{"compound": "K2ScIO6", "space_group": "Fm-3m", "method": "r2SCAN", "ΔHf [eV/atom]": -1.83}
{"compound": "orthorhombic AlFe₂YC", "space_group": "Cmcm", "system": "non-spin-polarized", "method": "r2SCAN", "ΔHf [eV/atom]": -0.10}